DFT results

α-cristobalite SiO2(101) with 2.4 OSiMe3 and 2.4 OH per nm², Si atom (in F2Si; bonded to 2 F, and to C and Si of the surface) of reacted SiF2 (turned into CH3F2Si (with CH3 from the slab, on Si)), coverage 0.61 per nm²
functional: r²SCAN on r²SCAN+rVV10 geometries
remark: one of several forms of this termination; other products may be lower
Si Bader charge (ground state): 2.05 e
q_Bader(Si) with the core hole (hole charge included): 1.71 e
screening electrons gained by the adsorbate with the core hole (Bader count, which overstates charge transfer): 1.09